MS1 predicts that cubic ZrRu₃B (Pm3̄m, cubic) (cell parameters taken from TaRu₃B) has a DOS near EF (about ±0.2 eV) of 0.367 states/eV per atom.